tetragonal Ba2Rh4SnSb3 in #115 by r2SCAN => density ρ 8.39 g/cm³
Ba2CrTaS6 in R-3m by r2SCAN => density ρ 5.03 g/cm³